Q: What does DFT (r2SCAN) give for Rb2Mg3CdF12 (R-3m)?
A: The electrons per atom (filled shells, Rb 4p) is 6.0, the band centre from the valence band top (filled shells, Rb 4p) is -7.37 eV, the electrons per atom (filled shells, Cd 4d) is 9.6, the band centre from the valence band top (filled shells, Cd 4d) is -6.31 eV, the electrons per atom (filled shells, F 2p) is 5.7 and the band centre from the valence band top (filled shells, F 2p) is -1.58 eV.

Q: What does DFT (r2SCAN) give for CaCu9Sn2 (P4/mbm, No. 127)?
A: The calculated band gap with spin-orbit coupling is 0.00 eV.